{"compound": "Sr2GeSe4", "space_group": "P21/m, no. 11", "method": "r²SCAN+rVV10", "n(Ge 4s) per atom summed over filled states": 1.2, "VBM-referenced center of mass of the occupied Ge 4s partial DOS [eV]": -9.71, "n(Ge 4p) per atom summed over filled states": 2.3, "n(Se 4p) per atom summed over filled states": 4.9, "VBM-referenced center of mass of the occupied Se 4p partial DOS [eV]": -1.99}
{"compound": "Sc4Ni2AlGe4", "space_group": "C2/m", "method": "DFT (r2SCAN)", "Sc 3d projected DOS at the Fermi level (states/eV per Sc atom)": 0.41, "Ni 3d projected DOS at the Fermi level (states/eV per Ni atom)": 0.46, "Al 3p projected DOS at the Fermi level (states/eV per Al atom)": 0.11, "Ge 4s projected DOS at the Fermi level (states/eV per Ge atom)": 0.007, "Ge 4p projected DOS at the Fermi level (states/eV per Ge atom)": 0.18}
{"compound": "ScTiIr2", "space_group": "P4/mmm, no. 123", "method": "DFT (r2SCAN)", "average Bader volume of Sc [Å³]": 9.1, "average Bader volume of Ti [Å³]": 9.3, "average Bader volume of Ir [Å³]": 22.3}
{"compound": "NH4SnBr3", "space_group": "R3", "method": "r²SCAN+rVV10", "effective mass of holes in the a–b plane [m_e]": 0.36, "hole effective mass along the c axis [m_e]": 0.21}
{"compound": "NH4F", "space_group": "P-43m", "method": "r²SCAN+rVV10", "convex hull distance ΔE_hull [meV per atom]": 0.0, "cohesive energy [eV atom⁻¹]": 3.47, "density ρ [g/cm3]": 1.81, "expt.": "NH4F (solid, P63mc): density 1.009 g/cm³ (298 K)"}
{"compound": "Sr2PdSn6", "space_group": "P-3m1, no. 164", "method": "DFT (r2SCAN)", "N(EF) [per eV per atom]": 0.37}
{"compound": "Sr2C2At", "space_group": "C2/c", "method": "r²SCAN+rVV10", "CIELAB lightness L*": 44, "redness (a*)": 2, "CIELAB b*": 5, "CIE 1976 a,b chroma": 6}
{"compound": "Sr2Y3Sn4", "space_group": "P21/c", "method": "DFT (r2SCAN)", "stiffness coefficient c11 [GPa]": 92.2, "stiffness coefficient c12 [GPa]": 37.9, "stiffness coefficient c13 [GPa]": 30.3, "stiffness coefficient c22 [GPa]": 87.7, "stiffness coefficient c23 [GPa]": 28.4, "stiffness coefficient c33 [GPa]": 95.5}